{"compound": "cubic yttrium(III) oxide", "space_group": "Ia-3", "system": "O interstitial, C1-symmetric defect with net charge +2", "method": "HSE06 at r²SCAN's lattice", "average O–O bond length over 2 bonds to the defect O [angstrom]": 1.431}